When Nb2RhAl3 (P6_3/mmc) is calculated with hybrid DFT (HSE06), the theoretical E_g is 0.00 eV. When a neutral missing gallium atom (v_{Ga}) in LaPdGaN (P4/nmm) (relative to the pure elements, supercell of 32 atoms) is calculated with DFT (r2SCAN), the formation enthalpy is 2.02 eV. We ran DFT (r2SCAN) on TaRu5 (P-62m) and found that its atomic volume is 14.3 Å³/atom. We ran DFT (r2SCAN) on the CaSnN2(11-20) surface (R-3m) (13.2 Å thick) and found that its mean nearest-neighbour distance is 2.242 Å, its distance between the top and bottom atomic planes of the slab is 11.90 Å and its separation of the closest pair of atoms is 2.121 Å. We ran DFT (r2SCAN) on the Pt4Ni5(110) surface (C2/m) (13.3 Å thick) and found that its surface energy is 2.28 J/m2. When a neutral As vacancy (site 7 of 8) in In5Al3As8 (Cm) (32-atom cell, from the pure elements) is calculated with PET-OMat-S (machine-learned potential), the formation enthalpy is 2.35 eV. When tetragonal AgGaS2 is calculated with SevenNet-l3i5+D3(BJ) (machine-learned potential), the formation enthalpy is -0.58 eV per atom. As measured, it has a formation enthalpy of -302.8 kJ/mol (298 K, EMF). When Ca2Ga2O5 (Ima2) is calculated with DFT (PBEsol), the atomic volume is 12.1 Å³/atom. We ran hybrid DFT (HSE06) on a neutral missing sulfur atom (v_{S}) in Pd3Tl2S2 (R-3m) (periodic cell with 28 atoms) and found that its density of electronic states g(E) within roughly 0.4 eV on either side of the Fermi level is 0.407 states/eV per atom. We ran optPBE-vdW on RhPtGe2 (Pmn2_1) and found that its density of electronic states g(E) within roughly 0.2 eV on either side of the Fermi level is 0.197 states/eV per atom. When Sc6BiO12 (R-3) is calculated with MACE-MPA-0 (machine-learned potential), the Voigt–Reuss–Hill shear modulus is 64.72 GPa, the VRH Young's modulus is 168.5 GPa, the elastic stiffness coefficient c11 is 225.6 GPa, the elastic stiffness coefficient c12 is 105.7 GPa, the elastic stiffness coefficient c13 is 91.65 GPa and the elastic stiffness coefficient c33 is 247.6 GPa. When the Nb2Au(100) surface (P4/nmm) (10.1 Å thick) is calculated with DFT (r2SCAN), the surface energy is 2.22 J/m2. We ran DFT (PBEsol) on Fe4PtNi (Pmmm) (remark: doubtful) and found that its magnetic moment is 1.94 Bohr magnetons per atom. When ScCu3Ag2 (R3m) is calculated with PET-MAD-S 1.6 (machine-learned potential) (remark: doubtful: the cell and its end members may not have kept one structure), the excess enthalpy over a mechanical mixture of F-43m ScCu5 and F-43m ScAg5 is -17.06 meV per atom. We ran PET-OMat-S (machine-learned potential) on Co9Ag7 (P3m1) and found that its bulk modulus is 127 GPa. When the PdAuAl4(101) surface (P4/mmm) (3.4 Å thick) is calculated with hybrid DFT (HSE06), the theoretical E_g is 0.00 eV. We ran SG4 on Ca3NiIn3Ge2 (P-62m) and found that its density of electronic states g(E) within roughly 0.2 eV on either side of the Fermi level is 0.283 states/eV per atom. When a vanadium atom occupying a hafnium lattice site (site 2 of 2) in Hf3Pd4Bi2Sb2 (Fmm2) (on 1 of 9 sublattice sites) is calculated with hybrid DFT (HSE06), the ΔE_sub is 1.68 eV. We ran DFT (r2SCAN) on a neutral Ca-on-Rh antisite in CaMg4Rh (Pmma) (48-atom cell, from the pure elements) and found that its formation enthalpy is 3.16 eV. We ran PET-MAD-S 1.6 (machine-learned potential) on Y2ZnIn (P4/mmm) (remark: without LO-TO splitting) and found that its highest optical phonon frequency at Γ is 152 cm-1. When In substituting for Mg in Mg2MoPd9 (P4/mmm) (1 in 8) is calculated with optPBE-vdW, the density of electronic states g(E) within roughly 0.4 eV on either side of the Fermi level is 0.759 states/eV per atom. We ran PBEsol+DMFT on the Rh4Ni5(100) surface (I4/mmm) (3.9 Å thick) and found that its theoretical E_g is 0.00 eV. We ran SevenNet-0 (machine-learned potential) on Mn4Ir2Rh4Pt2Al3Ga (Fmm2) and found that its formation enthalpy is -0.63 eV per atom. When Ti4Cu3 (P6/mmm) is calculated with HSEsol, the theoretical E_g is 0.00 eV. When Hf2VRh5 (Pbam) is calculated with DFT (r2SCAN), the density of electronic states g(E) within roughly 0.4 eV on either side of the Fermi level is 0.652 states/eV per atom. We ran TM on a bismuth atom occupying a silicon lattice site (Bi_{Si}) in Cu2CdSiSe2Te2 (C2) (on 1 of 5 sublattice sites) (remark: doubtful: the moment doesn't fit the electron count, so bands are partly filled on this k-mesh) and found that its total magnetization of the cell is 0.751 Bohr magnetons and its maximum site-projected spin moment is 0.084 Bohr magnetons. When a neutral missing aluminum atom (v_{Al}) (12-fold site) in Ti2Co3Al3 (P4mm) (periodic cell with 32 atoms) is calculated with r²SCAN-L, the density of electronic states g(E) within roughly 0.4 eV on either side of the Fermi level is 0.690 states/eV per atom. When a molybdenum atom occupying a tungsten lattice site (Mo_{W}) (site 1 of 2) in W2VSnS8 (Cm) (on 1 of 4 sublattice sites) is calculated with DFT (LDA) (remark: doubtful: it includes the strain energy of another functional's geometry), the ΔE_sub is -0.26 eV. We ran hybrid DFT (HSE06) on the Sc3Ru2Ni(110) surface (P4/mmm) (6.7 Å thick) and found that its density of electronic states g(E) within roughly 0.2 eV on either side of the Fermi level is 0.506 states/eV per atom. We ran PET-OMat-S (machine-learned potential) on an indium atom occupying a magnesium lattice site (In_{Mg}) in ilmenite MgTiO3 (on 1 of 8 sublattice sites) and found that its ΔE_sub is 3.27 eV. We ran r²SCAN+SOC on an indium atom occupying a magnesium lattice site (In_{Mg}) in CaMgLaAg (P4mm) (on 1 of 8 sublattice sites) (remark: doubtful: it includes the strain energy of another functional's geometry) and found that its ΔE_sub is -1.11 eV. When a (11-20) film of BaRhTeO6 (about 8 Å thick (on the ordered crystal's own axes), with Se for the outermost O) is calculated with DFT (PBEsol), the mean nearest-neighbour distance is 2.067 Å, the thickness excluding van der Waals radii is 8.705 Å and the d_NN between a substituted site and the rest of the film is 2.299 Å.